Computed values

Mo$_{2}$CrMn$_{3}$ (R$\bar{3}$m, #166), biaxial ε$_{∥}$ = -0.5%, (0001) plane by r2SCAN → volume 12.3 Å³/atom